At the HSE06 level, RbLiAg$_{2}$Se$_{2}$ (C2/m) shows a heat of formation of -0.73 eV atom⁻¹. At the SevenNet-l3i5 (machine-learned potential) level, Al$_{4}$CN$_{2}$Se (I-42m) shows a bulk modulus B of 135 GPa.